First-principles data

formula & symmetry & system & method & result \\
\hline
MnFe$_6$Ge$_6$ & P6/mmm, #191 & Ga substitutional on Ge (Ga$_\text{Ge}$) (site 1 of 3), 5.56% Ga-doped & r²SCAN & electronic DOS in a window of about ±0.4 eV centered on the Fermi energy 0.430 states/eV per atom; spin polarisation near the Fermi level -20.98 %; total spin magnetic moment of the cell 50.64 Bohr magnetons; largest local magnetic moment (spin contribution) 4.018 Bohr magnetons \\
Hf$_2$TiSSe$_5$ & P3m1, #156 & Br substitutional on S (Br$_\text{S}$), 1/4 substitution & rVV10 & electronic DOS in a window of about ±0.4 eV centered on the Fermi energy 0.330 states/eV per atom \\